Crystal & Case & Theory & Remark & Result \\
\hline
a free-standing (-101) film of 8 cation layers cut from monoclinic (P21/c) Hf0.5Zr0.5O2 & Hf and Zr in alternate planes, with 4 H2O taken up on each face per 35 Å² cell & r²SCAN+rVV10 & not checked against measurements; some molecules are loosely bound and turn easily; sensitive to the arrangement of H & absolute difference in E$_{vac}$ between the top and bottom surfaces 0.00 eV; Δ(E$_{vac}$ − E$_{VBM}$) relative to the bare film (bulk VBM, mean of the two faces) 0.25 eV \\
free-standing (010) slab of antipolar orthorhombic (Pbca) ZrO$_2$ with 6 cation layers & Miller indices referred to a 10.1 × 5.3 × 5.1 Å cell, NH substituted for O, 2 per 51 Å² surface cell on each side & r²SCAN on r²SCAN+rVV10 geometries & not checked against measurements; sensitive to the arrangement of H & absolute difference in E$_{vac}$ between the top and bottom surfaces 0.00 eV \\
unsupported (110) nanosheet comprising 8 cationic layers of orthorhombic Pca21-HfO$_2$ & polar axis along c, 1 H$_2$O adsorbed on each surface per 36 Å² cell & PBEsol on r²SCAN+rVV10 geometries & not checked against measurements; sensitive to the arrangement of H & absolute difference in E$_{vac}$ between the top and bottom surfaces 0.00 eV \\